First-principles data

At the MACE-MPA-0 (machine-learned potential) level, trigonal PbSrH₂O₂ClBr [P3m1, #156] (1 + 1 superlattice) shows a shear modulus (Hill average) of 14.07 GPa, a Young's modulus (Hill average) of 37.48 GPa, an elastic constant C11 of 60.73 GPa, an elastic constant C12 of 27.43 GPa, an elastic constant C13 of 24.93 GPa and an elastic constant C33 of 58.54 GPa. At the PBEsol level, PbSe2 [Pnnm] shows a median energy of the optical transitions of 2.043 eV. At the PET-OMat-S (machine-learned potential) level, MnCo3Al2Ga2 [P4/mmm] (4 + 4 superlattice) shows a volume of 12.1 Å³/atom. At the LDA level, ScAgCuGa [F-43m] shows a volume of 15.2 Å³/atom. At the HSE06+D3 level, an atomically thin sheet of SrH₂S₂ (two layers, parallel, H over Sr) shows a computed band gap of 4.86 eV. According to TASK, monoclinic GaAlTeSSe [Cc, #9] (1 + 1 superlattice) has a computed band gap of 2.78 eV. At the PBEsol level, monoclinic HfTi₂CrC₂N₂ [Cm, #8] (2 + 2 superlattice) shows a mean distance from N to its 6 nearest neighbours of 2.154 Å and a mean distance from C to its 6 nearest neighbours of 2.148 Å. At the PBEsol level, monoclinic CdZnCa₂P₂ [Cm, #8] (1 + 1 superlattice) shows an electron effective mass of 0.37 m_e.